## HfSnMoO6 (space group P42nm)
r²SCAN results
effective mass of conduction electrons within the a–b plane: 7.0 mₑ
electron effective mass me* along the c direction: 30 mₑ

## orthorhombic CuNiCoS4 (space group Imma)
r²SCAN results
average QTAIM atomic volume of Cu: 13.3 Å3
average QTAIM atomic volume of Ni: 9.2 Å3
average QTAIM atomic volume of Co: 8.9 Å3
average QTAIM atomic volume of S: 18.8 Å3

## Ta3Pd3Te14 (space group P21/m)
r2SCAN+rVV10 results
N(EF) with SOC: 0.36 per eV per atom

## rhombohedral Fr2Hf(BO3)2 (space group R-3m)
r²SCAN results
E_hull: 0.0 meV per atom
mass density: 6.12 g/cm³
E_form (SOC): -2.772 eV per atom

## monoclinic Ca2GaVO6 (space group P2_1/c)
r²SCAN results
effective mass of electrons: 3.00 mₑ

## monoclinic BaSnSiS4 (space group P2_1/m)
r2SCAN+rVV10 results
electric field gradient Vzz at Ba: 5.04 ×10²¹ V/m²
ηQ(Ba): 0.45
absolute value of the nuclear quadrupole coupling constant of barium: 28.7 MHz
highest-frequency Ba NQR line: 14.8 MHz
electric field gradient Vzz at Sn: 11.6 ×10²¹ V/m²
ηQ(Sn): 0.82

## orthorhombic Mg2Ag5In2 (space group Amm2)
r²SCAN results
g(EF): 0.17 per eV per atom

## Sc2IrAuC (space group P4/mmm)
r²SCAN results
intensity reflection coefficient at 450 nm: 38 %
intensity reflection coefficient at 550 nm: 47 %
intensity reflection coefficient at 633 nm: 48 %
intensity reflection coefficient at 650 nm: 48 %

## orthorhombic Sr6Ca2CoFe7O24 (space group Cmm2)
r2SCAN+U results
electric field gradient Vzz at Ca: -0.37 ×10²¹ V/m²
ηQ(Ca): 0.49
absolute value of the nuclear quadrupole coupling constant of calcium: 0.365 MHz
highest-frequency Ca NQR line: 0.076 MHz
electric field gradient Vzz at Co: 11.9 ×10²¹ V/m²
ηQ(Co): 0.03

## monoclinic Fe4Nb2O9 (space group Cc)
HSE06 results
theoretical smallest direct gap: 2.48 eV

## tetragonal Ca2RuIrSi2 (space group P-4m2)
r²SCAN results
intensity reflection coefficient at 450 nm: 39 %
intensity reflection coefficient at 550 nm: 44 %
intensity reflection coefficient at 633 nm: 51 %
intensity reflection coefficient at 650 nm: 52 %

## monoclinic InPuCl4 (space group C2/c)
r2SCAN+rVV10 results
effective mass of electrons: 8.80 mₑ